Calculated properties

According to r²SCAN+rVV10, the reaction NH3 → NH2* + H* (dissociative adsorption) on bare β-Ga2O3(010) (1.37 nm² cell) has a QTAIM (Bader) charge of the reacting Ga atom at the transition state of 1.91 e, a QTAIM (Bader) charge of the reacting O atom at the transition state of -1.27 e, a QTAIM (Bader) charge of the reacting N atom at the transition state of -1.37 e and a QTAIM (Bader) charge of the reacting H atom at the transition state of 0.62 e.
According to r²SCAN+rVV10, the etch step (*As)2(*AsCl)GaCl → the surface without it + GaCl(g) (GaCl leaving; once the site has reacted with 1 Cl2) on pristine GaAs(110) (1.35 nm² cell) (remark: a structure isn't fully relaxed; it's only for a move to another site; the saddle may be that of another motion; charges from the smooth valence density) has a net atomic charge of the reacting Ga in the TS from Bader analysis of 0.76 e.